Calculated properties

tetragonal MnGe4S5 (I4), ferromagnetic order; DFT-HSE06; highest spin magnetic moment among all atomic sites 4.506 μB
trigonal FeCoSe (P-3m1); HSE06+D3(BJ); calculated energy gap 0.00 eV
In5Ga3As8 (C2/m); DFT (LDA) (remark: doubtful); density of states N(E) averaged over approximately E_F ± 0.4 eV 0.485 states/eV per atom
monoclinic Bi3S4 (C2/m); DFT-HSE06; calculated energy gap 0.00 eV
hexagonal ZrRuSi (P-62m); DFT (LDA) (remark: doubtful: it includes the strain energy of another functional's geometry); ΔE_f -0.96 eV per atom
MnAuCoGe (F-43m); DFT-HSE06 (remark: doubtful: the cell is unstable against strain in DFT); bulk elastic modulus 111 GPa
rhombohedral Ca2ZnWO6 (R3); DD-RSH-CAM; calculated energy gap 5.79 eV
CSe2 (P42/mnm), at 2 GPa; HSE06+D3; m_e* 0.70 m_e
tetragonal ScCo2Ga2 (I4/mmm); PET-OMat-S (machine-learned potential) (remark: without LO-TO splitting); maximum zone-center phonon frequency (no LO-TO splitting) 297 1/cm
tetragonal CaTl2Po4 (I4/mmm); DFT-r2SCAN; density of states N(E) averaged over approximately E_F ± 0.2 eV 0.487 states/eV per atom
cubic Ca6AlSnO2 (Fm-3m); PET-OMat-S (machine-learned potential); G_VRH 37.68 GPa; aggregate Young's modulus Y (VRH) 90.71 GPa; elastic modulus C11 85.90 GPa; elastic modulus C12 33.58 GPa; elastic modulus C44 48.13 GPa; Hill-averaged Poisson ratio 0.204
trigonal PtAgCuAl5 (P3m1); WC; density of states N(E) averaged over approximately E_F ± 0.2 eV 0.265 states/eV per atom
monoclinic HgTeSe2 (C2/m); rev-vdW-DF2 (remark: doubtful); m_e* 0.31 m_e
orthorhombic Ce2Ag2O2TeS (Imma); MACE-MPA-0 (machine-learned potential); ΔE_f -1.89 eV per atom
foordite SnNb2O6, biaxially strained by +1.5% in the (001) plane; DFT-PBEsol; calculated minimum direct band gap 1.912 eV
ThRhSb (F-43m); r2SCAN+SOC; volume 25.1 Å^3/atom